Calculated properties

Formula & Symmetry & Case & Method & Density of states within about 0.4 eV of the Fermi level [states/eV per atom] \\
\hline
PtNi$_{3}$Ge$_{4}$ & Pm, no. 6 & $\mathrm{Cu_{Ni}}$ center (site 2 of 3), 8.33% Cu doping & MS0 & 0.330 \\
Au$_{8}$In$_{2}$Ge & Immm, no. 71 & - & DFT (PBEsol) & 0.332 \\